{"compound": "atomic O adsorbed on amorphous SiO2 with 2.1 OSiMe3 and 2.1 OH per nm²", "system": "adsorbate surface density 0.69 × 10¹⁸ m⁻²", "method": "r2SCAN+rVV10", "remark": "not checked against measurements; distant slab atoms move, so it may depend on the cell's size; one small patch, and a learned potential made the glass; the surface is metastable, as it has a lower form; at best metastable, as a reacted form is lower in r2SCAN+rVV10; a bond of the surface opens", "binding energy to the surface (negative if bound) [eV]": -1.84, "energy of adsorption from half an isolated O2 molecule [eV]": 0.99}